Calculated properties

compound & space group & theory & result \\
\hline
Mg$_2$PtCu & No. 123 & DFT-r2SCAN & Cu NQCC (absolute value) 5.34 MHz; highest-frequency Cu NQR line 2.67 MHz \\
Hf$_2$MnCo$_6$ & No. 69 & DFT-r2SCAN & Co–Co nearest-neighbor distance 2.28 Å; minimum Mn–Co interatomic distance 2.43 Å; minimum Hf–Co interatomic distance 2.69 Å \\